Computed values

compound, symmetry, system, theory, remark, result
low-cristobalite SiO2(101) (single-silanol coverage: 4.9 nm⁻²), -, "band of the bend of OH bonded to Si (mixed with the rock of CH3 bonded to N; antisymmetric N-C stretch of CH3 bonded to N; the highest in wavenumber of 3 such; one mode per cell) at the reacting site after the step O-H* + HfCp(NMe2)3 → O-Hf(C5H5)(NMe2)2* + HNMe2, slab model with a cell area of 1.6 nm²", r2SCAN+rVV10, not checked against measurements; the product may have lower forms, IR intensity per cell from the dynamic dipole normal to the surface 53 km/mol
"Si3N4(0001) (β phase, NH2: 6.0 nm⁻², NH: 6.0 nm⁻²)", -, "N atom (in a molecule with no bond to the surface; bonded to 2 H and C; accepting an H bond from N, donating 2 H bonds to N) of intact adsorbed (3-aminopropyl)triethoxysilane, coverage 0.67 × 10¹⁴ cm⁻²", r2SCAN on r2SCAN+rVV10 geometries, -, "ground-state QTAIM charge of N -1.23 e; net Bader charge of the core-ionized nitrogen atom, core-hole charge included -1.24 e; screening electrons gained by the adsorbate with the core hole (Bader count, which overstates charge transfer) 0.14"
bare (111)-oriented platinum surface, -, "ordered monolayer of the alkyne C8H6 (R-C≡CH → RCC* + ½ H2, R = phenyl)", r2SCAN+rVV10 on rev-vdW-DF2 geometries, "not checked against measurements; a small difference, which magnifies errors", "reaction energy ΔEr per molecule inserted into the monolayer (from 3.75 to 4.28 molecules/nm², negative if downhill) -1.3 eV"
In-Zn-O in the amorphous phase (In:Zn at. ratio 5:1), -, "In atom (bonded to 5 O; 3.15 Å from the defect) at interstitial H (charge -1; as H on metal; nearest metals Zn at 1.7 Å, In at 1.9 Å, In at 2.3 Å, In at 3.1 Å and In at 3.4 Å)", HSE06 on r2SCAN geometries, "such values missed their lab check, which had only other elements; a learned potential made the glass; usually not the lowest form at this charge", ¹¹⁵In quadrupolar coupling constant C_Q 154 MHz
OH-covered wurtzite ZnO(0001) with 5.6 bridging OH groups per nm², -, "reaction O-H* + ZnMe2 → O-ZnMe* + CH4 (first ligand exchange), 1.08 nm² simulation cell", RPBE//r2SCAN+rVV10, r2SCAN+rVV10 missed its lab check on barriers; a higher saddle may lie on the way; the polar slab has an unscreened field; the saddle covers only a later part of the step; the saddle covers only part of the step, barrier for the back reaction of the adsorbed products 1.11 eV
homogeneous gas-phase silylation step VOCl3 + SiH2Cl2 → VO(SiHCl2)Cl2 + HCl, -, -, CCSD(T)//ωB97X-D3(BJ), "not checked against measurements; its basis overbinds saddles with such heavy atoms, so the barrier is probably too low", "ΔH‡ (298 K, singlet path, vs. separated reactants) 155.7 kJ/mol"
aqueous complex formation ([Sn(C2H9N2)(OH)(H2O)3]^2+ + C2H8N2 = [Sn(C2H8N2)(C2H9N2)(OH)]^2+ + 3 H2O), -, "ligand, in any protonation state: ethylenediamine", DLPNO-CCSD(T)/CBS//B3LYP-D4 plus ωB97M-V/SMD solvation with no outer waters, the same calculation in ωB97M-V/SMD missed its lab check; the method's mean absolute error on like measurements is 9.5 log units, log₁₀ K_bind (25 °C) 12.6
CuAu-ordered Ga0.5Al0.5As, P-4m2, "cobalt in an interstitial position (Co_i), ordered alloy, under the most favorable growth conditions for the defect, Δμ_Co = -0.17 eV relative to the elemental phase", r2SCAN with HSE06 band edges, a lower state may be missing; not checked against measurements, "E_f(q = +2, EF = E_VBM) 1.32 eV; E_f(q = +1, EF = E_VBM) 0.99 eV; E_f(q = 0, EF = E_VBM) 2.63 eV; E_f(q = -1, EF = E_VBM) 4.37 eV; formation energy ΔEf with the Fermi level at the center of the bandgap 1.91 eV"